Calculated properties

An In atom (with a share of the trapped electrons; neighbours O at 2.09, 2.20 and 2.22 Å; nearest metal Zn at 2.91 Å; 3.87 Å from the defect) at interstitial H (charge -1; as a hydroxyl; nearest metals Zn at 2.3 Å, Ga at 2.5 Å, Zn at 2.8 Å, Ga at 2.9 Å and Ga at 3.2 Å) in amorphous InGaZnO4 was studied in r²SCAN (remark: such values missed their lab check, which had only other elements; a learned potential made the glass; it may ionize in a larger cell; metals trap two of the electrons, and in HSE06 such forms are almost never as stable as charge +1; includes a lasting rearrangement of the glass), where its ¹¹⁵In C_Q equals 243 MHz and its electric field gradient asymmetry parameter equals 0.28.